First-principles data

Mg2Zn2S3Se (space group R3m), Ga substituting for Zn (next to 4 S), 1 in 8; DFT-LDA (remark: doubtful: it includes the strain energy of another functional's geometry); substitutional energy 1.35 eV
Hg2Zn2STe3 (space group Cm); r²SCAN+D4; V/N 29.1 Å3/atom
MoIr4Cu3Al4 (space group C2), neutral Ir vacancy (next to 5 Al, 4 Cu, 2 Ir and 1 Mo), 36-atom host supercell, chemical potentials taken from the elemental phases; hybrid DFT (HSE06) (remark: doubtful: it includes the strain energy of another functional's geometry); formation enthalpy 2.73 eV
L12 PtNi3, Sb at the Pt position, site fraction 1/8; mBEEF; near-Fermi-level density of states (DOS, window half-width ≈ 0.4 eV) 0.743 states/eV per atom; spin polarization near E_F -60.16 %; net μ_spin per cell 21.81 μB; largest local magnetic moment (spin contribution) 0.942 μB
Ag3I2ClBr6 (space group C2/m); DFT (r2SCAN); mass density 4.920 g/cm3; mean NN distance 2.692 angstrom; unit cell dimension a 7.505 angstrom; cell parameter along the b axis 12.46 angstrom; c-axis lattice parameter 7.902 angstrom; cell angle beta (conventional cell) 94.01 degrees
PbSn2S2Se(1 0 0) surface (space group Cmc2_1), 11.3 Å thin film; DFT (PBEsol); mean NN distance 2.693 angstrom; film thickness t from the outermost nuclear positions 9.883 angstrom; shortest nearest-neighbor distance 2.583 angstrom
Mg2MnI6, neutral Mn vacancy in a sheet, 36-atom host supercell; vdW-DF-C09; net μ_spin per cell 13 μB; largest local magnetic moment (spin contribution) 4.216 μB
Ni2AuSn4 (space group R-3m), Pd at the Au position, site fraction 1/4; DFT (PBEsol); near-Fermi-level density of states (DOS, window half-width ≈ 0.4 eV) 0.368 states/eV per atom